DFT results

Bi2Mo3O10(TeO3)2 (C2/c) by r²SCAN -> energy above hull 0.0 meV/atom, cohesive energy 4.80 eV/atom, density 6.31 g/cm³, formation energy with spin-orbit coupling -1.646 eV/atom
monoclinic Sc3PSe2 (C2/m) by r²SCAN -> unscreened plasma energy of free electrons 3.71 eV, least unscreened plasma energy over polarisations 3.16 eV, lowest plasmon 18.23 eV, sunlight absorbed by an opaque piece 56 %, daylight through a 10 nm film 68 %, width of hyperbolic range 0.00 eV
orthorhombic Sc9Zr4Al11 (Cmmm) by r²SCAN -> site moments (Zr) 0.06 μB
Ca8AgSn2 (C2/m) by r²SCAN -> electrons per atom (filled shells, Ag 4d) 9.9, band centre from the Fermi level (filled shells, Ag 4d) -4.96 eV, electrons per atom (filled shells, Sn 5s) 1.7, band centre from the Fermi level (filled shells, Sn 5s) -7.48 eV, electrons per atom (filled shells, Sn 5p) 4.5, band centre from the Fermi level (filled shells, Sn 5p) -2.03 eV
cubic La3Rh3Bi4 (I-43d) by r²SCAN+rVV10 -> field gradient Vzz (Bi) -12.3 ×10²¹ V/m², field gradient's asymmetry (Bi) 0.00, quadrupole coupling size (Bi) 125 MHz, highest NQR line (Bi) 20.8 MHz
orthorhombic NbW6Mo5 (Immm) by r²SCAN -> states at the Fermi level 0.41 per eV per atom
Nb3WB4 (Pm) by r²SCAN -> formation energy -0.74 eV per atom
NiAu5Zn4 (P4/mmm) by r²SCAN -> nearest neighbours (Ni–Au) 2.65 Å, nearest neighbours (Au–Zn) 2.68 Å
YSGG garnet by r²SCAN -> electron density of states mass 0.45 m_e, effective density of conduction states at 300 K 7.6e+18 per cm³, distance to the next conduction band 0.99 eV, hole mass 5.2 m_e, hole density of states mass 8.2 m_e, effective density of valence states at 300 K 5.9e+20 per cm³
hexagonal Ti5In (P-62m) by r²SCAN -> colour CIELAB (L*) 79, colour CIELAB (a*) -1, colour CIELAB (b*) 2, colour CIELAB (C*) 2
orthorhombic Cu2Ag3Au3 (Immm) by r²SCAN -> mean Bader charge (Cu) 0.27 e, mean Bader charge (Ag) 0.15 e, mean Bader charge (Au) -0.33 e
monoclinic lanthanum manganite (C2/c) by HSE -> calculated band gap 0.00 eV [experiment: LaMnO3 (perovskite, Pnma): band gap 1.1 eV]